Computed values

Sr2PtCuN (P4/mmm) was studied in r2SCAN, where its nearest neighbours (Cu–N) equals 1.84 Å, its nearest neighbours (Sr–N) equals 2.64 Å and its nearest neighbours (Sr–Pt) equals 3.22 Å.
Within r2SCAN+rVV10, In2PaBr4Cl2 (C2/m) is found to have a distance to the next valence band of its spin of 1.84 eV and a distance to the valence top of the other spin of 1.88 eV.
Ti3MoGa2C2 (P3m1) was studied in r2SCAN, where its field gradient Vzz (Mo) equals -1.61 ×10²¹ V/m², its field gradient's asymmetry (Mo) equals 0.00, its quadrupole coupling size (Mo) equals 0.855 MHz and its highest NQR line (Mo) equals 0.256 MHz.
Ga1 Pd12 Sn3 (P4/mmm) was studied in r2SCAN, where its unscreened plasma energy of free electrons equals 3.26 eV, its least unscreened plasma energy over polarisations equals 3.18 eV, its plasmonic quality −ε1/ε2 at 633 nm equals 0.28, its sunlight absorbed by an opaque piece equals 36 %, its daylight through a 10 nm film equals 15 % and its width of hyperbolic range equals 0.00 eV.
Within r2SCAN, Ga6 Rh5 (Immm) is found to have a formation energy of -0.68 eV/atom.
Within r2SCAN, Dy1 Fe2 Ge2 (I4/mmm) is found to have an electrons per atom (filled shells, Ge 4p) of 3.2 and a band centre from the Fermi level (filled shells, Ge 4p) of -3.43 eV.
C26H22Cu3N8O10 (P-1) was studied in r2SCAN+rVV10, where its bulk over shear modulus equals 4.07, its longitudinal sound speed equals 4.33 km/s, its transverse sound speed equals 1.86 km/s, its mean sound speed equals 2.10 km/s, its Debye temperature equals 295 K and its minimum lattice thermal conductivity equals 0.99 W/(m K).
Within r2SCAN, Sc2Ni3Si (P63/mmc) is found to have an electrons per atom (filled shells, Sc 3d) of 1.9, a band centre from the Fermi level (filled shells, Sc 3d) of -2.35 eV, an electrons per atom (filled shells, Ni 3d) of 8.8, a band centre from the Fermi level (filled shells, Ni 3d) of -2.29 eV, an electrons per atom (filled shells, Si 3p) of 3.4 and a band centre from the Fermi level (filled shells, Si 3p) of -3.83 eV.